Within transition-state theory on optB88-vdW//r2SCAN+rVV10, the reaction Ru(tmm)(CO)3 → C7H5O3Ru* + H* (by C-H scission; Ru(tmm)(CO)3 = tricarbonyl(trimethylenemethane)ruthenium) at a full inhibitor layer of trimethylamine (bound by NMe3 → C3H8N* + ½ H2; 3.2 per nm²), less one molecule per cell, on bare Ru(0001) (1.57 nm² cell, gas at 10 Pa) (remark: not checked against measurements; from a constrained structure, not a true saddle; other bonds change too; the rate leaves out the wait in a deeper state, so may be far too fast; the top may be a constrained point on the way into the layer; with estimated vibrations) is found to have a Arrhenius activation energy of the reaction from the adsorbed state (250 °C) of 0.27 eV, a log10 of the rate constant of the reaction from the adsorbed state in s⁻¹ (250 °C) of 10.3, a log10 of the reverse rate constant in s⁻¹ (250 °C) of -10.7 and a log10 of the reaction probability per collision (250 °C) of -0.2.

The reaction O-H* + Ru(tmm)(CO)3 → O-Ru(CO)3(tmm·H)* (Ru(tmm)(CO)3 = tricarbonyl(trimethylenemethane)ruthenium) at a full inhibitor layer of tris(dimethylamino)(methyl)silane (bound by SiMe(NMe2)3 + H* → SiC5H15N2* + C2H7N; 1.4 per nm²), less one molecule per cell, on a-SiO$_{2}$ (4.1 OH/nm²) (1.45 nm² cell, gas at 10 Pa) was studied in transition-state theory on rev-vdW-DF2//r2SCAN+rVV10 (remark: not checked against measurements; one patch of a glass that a learned potential made; the slab has a lower form; with estimated vibrations), where its Arrhenius activation energy of the reaction from the adsorbed state (250 °C) equals 0.95 eV, its log10 of the rate constant of the reaction from the adsorbed state in s⁻¹ (250 °C) equals 3.2, its log10 of the reverse rate constant in s⁻¹ (250 °C) equals 0.5 and its log10 of the forward rate per site in s⁻¹, ignoring the reverse reaction (250 °C) equals -4.6.

Within transition-state theory on optB88-vdW//r2SCAN+rVV10, the reaction [CH3S]* + MoO2Cl2 → Cl* + [CH3S]MoO2Cl at a full inhibitor layer of methanethiol (bound by MeSH + OH* → CH3S* + H2O; 4.5 per nm²) on a-Al$_{2}$O$_{3}$ (7.2 OH/nm²) (1.11 nm² cell, gas at 10 Pa) (remark: not checked against measurements; an unconfirmed saddle; one patch of a glass that a learned potential made; the slab has a lower form; with estimated vibrations) is found to have a Arrhenius activation energy of the reaction from the adsorbed state (400 °C) of 0.78 eV, a log10 of the rate constant of the reaction from the adsorbed state in s⁻¹ (400 °C) of 7.4, a log10 of the reverse rate constant in s⁻¹ (400 °C) of 8.0 and a log10 of the reaction probability per collision (400 °C) of -2.3.

Within transition-state theory on r2SCAN+rVV10, the reaction N-H* + HfCp(NMe2)3 → N-Hf(C5H5)(NMe2)2* + HNMe2 (HfCp(NMe2)3 = (cyclopentadienyl)tris(dimethylamido)hafnium) at a full inhibitor layer of hexafluoroacetylacetone (enol) (bound by Hhfac + NH2* → C5HO2F6* + NH3; 1.7 per nm²) on a-Si$_{3}$N$_{4}$ with an areal density of 4.3 per nm² for NH$_{2}$ and 4.3 per nm² for NH (1.16 nm² cell, gas at 10 Pa) (remark: not checked against measurements; an unconfirmed saddle; its edge-sharing tetrahedra may be unusually reactive; one patch of a glass that a learned potential made; the slab has a lower form; with estimated vibrations) is found to have a Arrhenius activation energy of the reaction from the adsorbed state (250 °C) of 1.76 eV, a log10 of the prefactor of the reaction from the adsorbed state in s⁻¹ (250 °C) of 11.0, a log10 of the rate constant of the reaction from the adsorbed state in s⁻¹ (250 °C) of -5.9 and a log10 of the reaction probability per collision (250 °C) of -21.3.

The reaction HfCp(NMe2)3 → C11H22HfN3* + H* (by C-H scission; HfCp(NMe2)3 = (cyclopentadienyl)tris(dimethylamido)hafnium) at a full inhibitor layer of 2,2,6,6-tetramethyl-3,5-heptanedione (enol) (bound by Hthd → C11H19O2* + ½ H2; 1.3 per nm²) on bare (110) face of tungsten (1.48 nm² cell, gas at 10 Pa) was studied in transition-state theory on r2SCAN+rVV10 (remark: not checked against measurements; with estimated vibrations), where its Arrhenius activation energy of the reaction from the adsorbed state (250 °C) equals 0.91 eV, its log10 of the prefactor of the reaction from the adsorbed state in s⁻¹ (250 °C) equals 8.2, its log10 of the rate constant of the reaction from the adsorbed state in s⁻¹ (250 °C) equals -0.6 and its log10 of the reaction probability per collision (250 °C) equals -13.2.

The reaction [C5H7O2]* + Mo(C6H6)2 → [C5H7O2]Mo(C6H6)* + C6H6 at a full inhibitor layer of acetylacetone (enol) (bound by Hacac → C5H7O2* + ½ H2; 3.4 per nm²), less one molecule per cell, on bare TiN(100) slab (1.78 nm² cell, gas at 10 Pa) was studied in transition-state theory on rev-vdW-DF2//r2SCAN+rVV10 (remark: not checked against measurements; from a constrained structure, not a true saddle; its electronic state is in doubt; the top may be a constrained point on the way into the layer; with estimated vibrations), where its Arrhenius activation energy of the reaction from the adsorbed state (250 °C) equals 1.71 eV and its log10 of the rate constant of the reaction from the adsorbed state in s⁻¹ (250 °C) equals -3.8.

The reaction [C6H6N]* + HfCpCl3 → Cl* + [C6H6N]Hf(C5H5)Cl2 (HfCpCl3 = trichloro(cyclopentadienyl)hafnium) at a full inhibitor layer of aniline (bound by aniline → C6H6N* + ½ H2; 5.4 per nm²) on bare (111) face of copper (1.48 nm² cell, gas at 10 Pa) was studied in transition-state theory on r2SCAN+rVV10 (remark: not checked against measurements; a surface atom is drawn up, over an unknown barrier; an inhibitor lifts off the surface, over an unknown barrier; from a constrained structure, not a true saddle; includes a rearrangement of the surface; the top may be a constrained point on the way into the layer; the true top may be higher; with estimated vibrations), where its Arrhenius activation energy of the reaction from the adsorbed state (250 °C) equals 2.03 eV, its log10 of the prefactor of the reaction from the adsorbed state in s⁻¹ (250 °C) equals 12.7, its log10 of the rate constant of the reaction from the adsorbed state in s⁻¹ (250 °C) equals -6.8 and its log10 of the reaction probability per collision (250 °C) equals -21.2.

Within transition-state theory on optB88-vdW//r2SCAN+rVV10, the reaction C5H13O3Si* + H2O → C5H14O3Si + OH* at a full inhibitor layer of trimethoxy(propyl)silane (bound by Si(nPr)(OMe)3 + H* → SiC5H13O2* + CH4O; 2.5 per nm²) on amorphous HfO2 with 6.7 OH per nm² (1.19 nm² cell, gas at 10 Pa) (remark: r2SCAN+rVV10 missed its lab check on layers' densities and losses; one patch of a glass that a learned potential made) is found to have a Arrhenius activation energy of the reaction from the adsorbed state (250 °C) of 0.73 eV, a log10 of the rate constant of the reaction from the adsorbed state in s⁻¹ (250 °C) of 4.9, a log10 of the reverse rate constant in s⁻¹ (250 °C) of 9.9, a Arrhenius activation energy of desorption of the gaseous product (250 °C) of 1.03 eV, a log10 of the rate constant of desorption of the gaseous product in s⁻¹ (250 °C) of 11.2 and a log10 of the reaction probability per collision (250 °C) of -6.3.